Simulation summary

Within r2SCAN on HSE06 geometries, the complex formed by a calcium atom occupying an aluminum lattice site and a silicon atom occupying an aluminum lattice site (Ca_{Al}–Si_{Al}) in wurtzite AlN (P6_3mc) (charge +1, spin 1/2, about C1 symmetry, nucleus: Al with 4 N at 1.86 to 1.90 Å, 1.9 Å from the atom with the most spin, the higher in isotropic coupling's size of 2 such) (remark: the isotropic part lacks core polarization) is found to have an isotropic ²⁷Al hyperfine coupling a of -26.7 MHz and an axial ²⁷Al hyperfine coupling b (A∥ = a + 2b) of 0.56 MHz.
Within DD-PBE0 on HSE06 geometries, the complex formed by a hafnium atom occupying an aluminum lattice site and a missing aluminum atom (Hf_{Al}–v_{Al}) in alpha-Al2O3 (R-3c) (charge -1, spin 1/2, about C1 symmetry, nucleus: Al with 6 O at 1.88 to 1.94 Å, part of the defect, 3.66 Å from the atom with the most spin) (remark: the isotropic part lacks core polarization) is found to have an isotropic ²⁷Al hyperfine coupling a of -0.33 MHz and an axial ²⁷Al hyperfine coupling b (A∥ = a + 2b) of 0.39 MHz.